Simulation summary

* In4Ga2P3As3 (space group Cm): GGA-PBEsol ΔEf -0.23 eV atom⁻¹
* B2NP (space group P-6m2, no. 187): PET-OMAD-S (machine-learned potential) (remark: doubtful: it includes the strain energy of another functional's geometry) ΔEf 0.15 eV atom⁻¹
* lutetium orthotantalate (space group I41md, no. 109): GGA-PBE ΔEf -3.16 eV atom⁻¹
* InSbSTe2, two-dimensional structure: GGA-PBE ΔEf -0.18 eV atom⁻¹
* La2YAlO6 (lanthanum yttrium aluminum oxide) (space group P3m1, no. 156): SevenNet-l3i5 (machine-learned potential) ΔEf -3.06 eV atom⁻¹
* ordered InGa0.5Al0.5Se3 (space group R3, no. 146): PBE+D3(BJ) ΔEf -0.55 eV atom⁻¹
* rhombohedral bismuth iron oxide (space group R3c, no. 161): r2SCAN meta-GGA ΔEf -1.48 eV atom⁻¹
* ordered HgS0.2Te0.8 (space group R3m, no. 160): GGA-PBE ΔEf -0.14 eV atom⁻¹
* YNbB4 (yttrium niobium boride) (space group Pmmm, no. 47): r2SCAN meta-GGA (remark: doubtful: it includes the strain energy of another functional's geometry) ΔEf -0.72 eV atom⁻¹
* GeTi3C3Sn (space group Pmmm): rSCAN ΔEf 0.06 eV atom⁻¹
* ZnCdNb2O7 (zinc cadmium niobium oxide) (space group Imma, no. 74): GGA-PBEsol ΔEf -2.11 eV atom⁻¹
* Sc-Mn-Cd compound Sc5Mn2Cd4 (space group Pbam, no. 55): GGA-PBE ΔEf -0.12 eV atom⁻¹